DFT results

| Formula | Symmetry | Theory | Remark | Result |
|---|---|---|---|---|
| Cs₄ThMo₄O₁₆ | P2/c | r2SCAN | - | energy separation between the two highest valence bands 0.00 eV |
| CsNp₂F₈ | C2/m | r2SCAN+U | - | number of 5p electrons per cesium atom in filled states 5.9; centroid of the occupied Cs 5p PDOS (E_F = 0) -7.62 eV; number of 6d electrons per neptunium atom in filled states 1.0; centroid of the occupied Np 6d PDOS (E_F = 0) -6.27 eV; number of 5f electrons per neptunium atom in filled states 3.8; centroid of the occupied Np 5f PDOS (E_F = 0) -1.39 eV |
| TiSn(PO₄)₂ | P2₁/m | r2SCAN+rVV10 | - | number of 3p electrons per phosphorus atom in filled states 1.0; centre of gravity of the occupied P 3p states with respect to the top of the valence band -6.13 eV; number of 2p electrons per oxygen atom in filled states 4.9; centre of gravity of the occupied O 2p states with respect to the top of the valence band -4.00 eV |
| Ca₂Ni₂Al | C2/c | r2SCAN | - | shortest Ni–Al distance 2.43 Å; shortest Ca–Ni distance 2.95 Å |
| Y₃IrS₂ | I4/mmm | r2SCAN | - | Fermi-level density of states 0.63 per eV per atom |
| TiAl₂Ge | I4/mmm | r2SCAN | - | elastic stiffness constant C11 217 GPa; elastic stiffness constant C12 105 GPa; elastic stiffness constant C13 49.9 GPa; elastic stiffness constant C33 226 GPa; elastic stiffness constant C44 73.0 GPa; elastic stiffness constant C66 124 GPa |
| Mg2MnPt9 | P4/mmm | r2SCAN | - | formation energy from the elements -0.6 eV/atom |
| ScMgRhCu | F4̄3m | r2SCAN | - | CIELAB lightness L* 73; CIELAB a* 9; b* value 3; C*_ab 9 |
| Ta₂Ni₂Ga | Cmmm | r2SCAN | - | V/N 14 Å³ per atom |
| CaNiCuP₂ | I4̄m2 | r2SCAN | - | phosphorus electric field gradient (V_zz) 7.01 ×10²¹ V/m²; EFG asymmetry parameter η at the P site 0.06 |
| Si(CN₂)₂ | Pn3̄m | r2SCAN | elastically unstable | theoretical density 1.23 g/cm³ |
| Ba8PtAu2 | C2/m | r2SCAN | - | number of 5p electrons per barium atom in filled states 6.0; centroid of the occupied Ba 5p PDOS (E_F = 0) -14.58 eV; number of 5d electrons per platinum atom in filled states 9.5; centroid of the occupied Pt 5d PDOS (E_F = 0) -3.17 eV; number of 5d electrons per gold atom in filled states 9.9; centroid of the occupied Au 5d PDOS (E_F = 0) -4.72 eV |
| Rb₃CoRh₂Se₆ | C2/m | r2SCAN | - | number of 4p electrons per selenium atom in filled states 4.6; centre of gravity of the occupied Se 4p states with respect to the top of the valence band -2.87 eV |
| Co₃Sn₂Se₂ | R3̄m | r2SCAN | - | number of 4p electrons per selenium atom in filled states 4.4; centroid of the occupied Se 4p PDOS (E_F = 0) -4.63 eV |
| Pd7BiTe2 | I4/mmm | r2SCAN | - | shortest Pd–Te distance 2.65 Å; shortest Pd–Bi distance 2.87 Å; d_NN(Pd–Pd) 2.87 Å |
| CuAg₄Au₄ | I4/mmm | r2SCAN | - | intensity reflection coefficient at 450 nm 46 %; intensity reflection coefficient at 550 nm 76 %; intensity reflection coefficient at 633 nm 91 %; intensity reflection coefficient at 650 nm 92 % |
| BaEu(OH)2Cl2 | P3m1 | r2SCAN | - | electron density-of-states effective mass 0.27 m_0; effective DOS N_c (T = 300 K) 3.6e+18 cm^-3; energy of the next same-spin conduction band above the lowest conduction band 0.65 eV; exchange splitting between the conduction band minima of the two spin channels 0.16 eV; m_dh* 19 m_0; hole effective density of states (Nv) at room temperature 2e+21 cm^-3 |
| Rb2FeSe2 | Ibam | r2SCAN+rVV10 | - | rubidium electric field gradient (V_zz) -2.44 ×10²¹ V/m²; EFG asymmetry parameter η at the Rb site 0.03; magnitude of C_Q(Rb) 7.87 MHz; highest nuclear quadrupole resonance frequency of rubidium 3.94 MHz; iron electric field gradient (V_zz) -1.16 ×10²¹ V/m²; EFG asymmetry parameter η at the Fe site 0.20 |
| Ca2BiSb2 | Immm | r2SCAN+rVV10 | - | formation energy from the elements -0.8 eV/atom |
| Ti₂TaB | Cmcm | r2SCAN | - | Fermi-level density of states 0.83 per eV per atom |
| Ni₅AlSb | P4/mmm | r2SCAN | - | aluminum electric field gradient (V_zz) -0.73 ×10²¹ V/m²; EFG asymmetry parameter η at the Al site 0.00; magnitude of C_Q(Al) 2.60 MHz; highest nuclear quadrupole resonance frequency of aluminum 0.779 MHz; antimony electric field gradient (V_zz) -6.92 ×10²¹ V/m²; EFG asymmetry parameter η at the Sb site 0.00 |
| Tl₃Ce₃PuS₈ | R3̄m | r2SCAN+rVV10 | - | V/N 29 Å³ per atom |
| In₂TiCl₅ | Cm | HSE06 | - | calculated bandgap 2.5 eV |
| C4H14Cl2N2S2Te | P-1 | r2SCAN+rVV10 | - | shortest H–N distance 1.03 Å; shortest C–H distance 1.09 Å; shortest C–S distance 1.83 Å; shortest H–Cl distance 2.07 Å; shortest Te–S distance 2.40 Å |